- reactant-side complex (gas-phase protolysis, MoO(CH3O)3Cl + CH3OH → MoO(CH3O)4 + HCl), total electron spin 0: ωB97X-D3(BJ) entropy relative to the separated reactants at 298 K and 1 bar -167.7 J/(mol K), sum of Hirshfeld charges on the atoms of the first reactant -0.12 e
- an extra Br atom in amorphous TaN, in one cell, at the highest saddle of the easiest endless path, with nearby atoms Ta 2.44, Ta 2.52, Ta 2.57, N 2.63, N 2.63, N 2.67, N 2.73, N 2.74, Ta 2.93, Ta 3.04 Å away, without zero-point energy: PBEsol on rescaled r2SCAN geometries (remark: not checked against measurements; for H in metallic glasses such barriers are mostly above the measured ones; a learned potential made the glass) Ea,perm (per atom, vs. Br2 gas) 4.74 eV
- h-BN [#194], hydrogen interstitial defect paired with an oxygen substitutional on nitrogen (H_i–O_N), lattice parameters fixed at measured values, defect charge +1, total spin 1/2, approximate point group Cs: DD-PBE0 on HSE06 geometries N↑ − N↓ summed over all B atoms 0.10 electrons, N↑ − N↓ summed over all H atoms 0.35 electrons, N↑ − N↓ summed over all N atoms 0.51 electrons, N↑ − N↓ summed over all O atoms 0.04 electrons
- the transition state of the gas-phase abstraction MoO2(acac)2 + CH3 → MoO2(CH3C(O)CHC(CH2)O)(acac) + CH4, doublet path; acac: acetylacetonate: ωB97X-D3(BJ) imaginary frequency magnitude 1655 cm^-1, sum of Hirshfeld charges on the atoms of the first reactant -0.03 e, integrated spin density on the atoms of reactant 1 0.45
- reaction Ru(acac)2(CO)* → Ru(acac)(CO)* + acac* on Ru(10-15), acac: acetylacetonate: harmonic transition-state theory on RPBE//rev-vdW-DF2 (remark: the barrier may be too low, as DFT didn't follow the whole path) 200 °C forward rate constant, log10(k/s⁻¹) 10.4, 300 °C forward rate constant, log10(k/s⁻¹) 10.8, 400 °C forward rate constant, log10(k/s⁻¹) 11.0, log10(k_rev/s⁻¹) at 300 °C, per site at unit coverages 1.7
- antimonselite (Sb2Se3), lead substitutional on antimony (Pb_Sb), Wyckoff 4c, CN = 6 (Se), d_avg = 2.95 Å: r2SCAN+rVV10 with HSE06 band edges (remark: spin-orbit coupling matters here, and is left out; this method missed its lab check) transition level (1+/1−) above Ev 0.25 eV, transition level (1+/1−) below Ec 1.17 eV
- pristine Cu(111), P atom (bonded to O and 3 Cl) of intact adsorbed POCl3, at a coverage of 1.14/nm²: PBEsol ΔSCF on r2SCAN+rVV10 geometries (remark: its lab check passed, but had no case like this; at best metastable, as a reacted form is lower) EB(P 2p3/2) (EF = 0, calibrated to one experimental line) 133.40 eV
- *CH3CH(CH3)OH → *CH3CH(CH2)OH + *H on Ir(111) predosed with chlorine to 7.8 atoms nm⁻², slab area 1.03 × 10⁻¹⁴ cm² per cell: harmonic transition-state theory on rev-vdW-DF2 (remark: this method missed its lab check on clean surfaces' barriers; the layer rearranges into a higher form than its reference, and a lower one may exist; the search may have missed a lower arrangement of the layer; may be too fast, as any rise to the separated fragments isn't counted) 200 °C forward rate constant, log10(k/s⁻¹) 2.7, 300 °C forward rate constant, log10(k/s⁻¹) 4.3, 400 °C forward rate constant, log10(k/s⁻¹) 5.5, log10 of the probability of reaction per impinging gas molecule at 300 °C, provided the layer does not block it -9.6